* tetragonal CuAlSnSe4 [I-4]: HSE volume 25.4 Å³/atom
* monoclinic Cs2RbInF4 [P2/m]: HSE12s bulk modulus 27 GPa
* cubic ScLaAgCu [F-43m]: HSE computed band gap 0.00 eV
* orthorhombic Ca2ZnSSe2 [Cmc21]: TPSS (remark: doubtful: it includes the strain energy of another functional's geometry) formation energy -1.55 eV/atom
* Au2InO4 [I41/a], on the lattice of Cu2InO4: GGA-PBEsol lowest optical phonon at the zone centre (negative if imaginary) 104.2 cm⁻¹
* tetragonal Cu4ZrS4 [I-42m]: r²SCAN (remark: doubtful) birefringence (extraordinary less ordinary index) -0.046
* orthorhombic Hf2Ti2CN3 [Pmmm], in the unit cell of Hf2Zr2CN3: r²SCAN resistivity at 300 K 32.4 μΩ cm
* orthorhombic Co3Ga2Ge [Cmmm], shear strain of +2.4% between the [100] and [001] directions: GGA-PBEsol magnetic moment 0.24 μB/atom
* α-titanium [P63/mmc]: GGA-PBEsol resistivity times mean free path, ρλ (in the basal plane) 12.26 10⁻¹⁶ Ω m², resistivity times mean free path, ρλ (along c) 9.705 10⁻¹⁶ Ω m²
* Ba2YZrO6 [C2/m]: GGA-PBEsol lattice constant a 10.42 Å, lattice constant b 6.012 Å, lattice constant c 6.069 Å, density 5.897 g/cm³, mean distance to the nearest neighbour 2.218 Å, β of the conventional cell 125.3 °
* trigonal BeZnTe2 [P3m1]: PET-OMat-S (machine-learned potential) elastic constant C44 24.14 GPa, Poisson's ratio (Hill average) 0.259, longitudinal speed of sound in a polycrystal 4.061 km/s, transverse speed of sound in a polycrystal 2.316 km/s, elastic Debye temperature 258.3 K
* orthorhombic Ba2SnF6 [Immm]: SevenNet-0 (machine-learned potential) lowest optical phonon at the zone centre (negative if imaginary) -134.5 cm⁻¹